Computed values

r²SCAN predicts that PdIn2 (110) (Fm-3m, No. 225) has a WF of 4.34 eV.
r²SCAN predicts that Mg5In3 (110) (Fmmm, No. 69) has a WF of 3.78 eV.
r²SCAN predicts that Ti4BN2 (001) (Cmcm, No. 63) has a WF of 3.90 eV.
r²SCAN predicts that Y3Au (010) (Pnma, No. 62) has a WF of 2.83 eV.
r²SCAN predicts that Zr2ZnIn3 (131) (Cmmm, No. 65) has a WF of 4.21 eV.
r²SCAN gives MnGa2 (100) (P-1, No. 2) a WF of 4.48 eV.
r²SCAN predicts that Mg2Rh3Si (132) (Cmmm, No. 65) has a WF of 4.34 eV.
r²SCAN predicts that Mo2Mn3Si (10-12) (P63/mmc, No. 194) has a WF of 3.90 eV.
r²SCAN gives Fe7Al12 (10-1) (P-1, No. 2) a WF of 4.10 eV.
PBEsol predicts that CuAuSn (112) (I4/mmm, No. 139) has a WF of 4.58 eV.
r²SCAN predicts that Y2ZnSi3 (110) (Imm2, No. 44) has a WF of 3.88 eV.
r2SCAN+rVV10 gives Ge3Te4 (01-18) (R-3m, No. 166) a WF of 4.61 eV.